[r2SCAN+rVV10] Si2CO2 (space group I-4m2, #119), 2D slab, 1L nanosheet (remark: doubtful: it includes the strain energy of another functional's geometry): formation energy = -1.72 eV per atom
[DFT-PBEsol] FePtNi2 (space group Cmmm, #65): density of states within about 0.4 eV of the Fermi level = 1.029 states/eV per atom, spin polarisation near the Fermi level = -51.85 %, shear modulus (Hill average) = 101.8 GPa, Young's modulus (Hill average) = 266.8 GPa, largest spin moment on one atom = 2.919 μB
[DFT (LDA)] Al6PAs3Sb2 (space group P1, #1), S atom occupying an As lattice site (site 3 of 3), 1/6 substitution (remark: doubtful): net spin moment of the cell = 0.000 μB, largest spin moment on one atom = 0.000 μB
[DFT-r2SCAN] MnAu2 (space group I4/mmm, #139), Ga atom occupying an Au lattice site, 1/18 substitution (remark: doubtful): net spin moment of the cell = 38.27 μB
[DFT-PBE] Li2TaNbO6 (space group Amm2, #38), (010) face, 10.0 Å thick film: calculated smallest direct gap = 2.977 eV
[DFT-r2SCAN] HfZr2CN2 (space group P-3m1, #164), B atom occupying a C lattice site, 1/4 substitution: density of states within about 0.4 eV of the Fermi level = 0.259 states/eV per atom
[DFT (LDA)] 1T-titanium diselenide, 2D slab, 2-layer: work function = 5.63 eV
[DFT-PBE] SnSiGe2 (space group R3m, #160), (11-20) face, hydrogen-terminated film, 6.2 Å thick: calculated band gap = 1.30 eV
[PET-OMat-S (machine-learned potential)] Li2AuSn (space group F-43m), (110) surface, 6.8 Å film: surface energy = 0.64 J/m²
[DFT-PBEsol] NiTiCl6 (space group R3, #146), 2D slab, 2-layer: largest spin moment on one atom = 1.389 μB
[DFT (LDA)] Hf2S3Se (space group Cm, #8), 2D slab, 3-layer (remark: doubtful): electron affinity = 5.46 eV
[DFT-PBEsol] HfNi2GaAs (space group I4mm, #107), (100) face, 3.8 Å thick film (remark: doubtful: it includes the strain energy of another functional's geometry): surface energy = 1.52 J/m²